* sodium copper gold arsenide Na4CuAuAs2 [Pmma]: HSE06 calculated band gap 0.36 eV
* barium neodymium platinum oxide BaNd2PtO5 [P4/mbm]: r2SCAN (remark: 4f moments left out) net magnetic moment 0.00 μB per atom
* Hg3(SO4)S2 [R3m]: the Bethe-Salpeter equation (on r2SCAN's bands) binding energy of the lowest singlet exciton by the Bethe-Salpeter equation 0.560 eV, height of the first bright exciton above the lowest singlet 516 meV, height of the lowest singlet exciton above the lowest triplet 38.1 meV
* ThTe4 [I4/mmm]: r2SCAN width of the hyperbolic range of photon energy 1.65 eV, chroma C* 7, lightness L* 75, redness a* 1, yellowness b* 7, least plasma energy over polarisations 0.30 eV
* LuHSe [P-6m2]: r2SCAN formation energy -1.55 eV per atom
* Pt2Bi3Te [P3m1]: r2SCAN density 11.66 g/cm³, energy above competing phases 30 meV/atom, cohesive energy 3.70 eV/atom, states at Fermi level 0.50 per eV per atom
* ZrNbGaC [P-6m2]: r2SCAN net magnetic moment 0.00 μB per atom
* Hg [P6/mmm], no spin: r2SCAN+rVV10 formation energy -0.01 eV per atom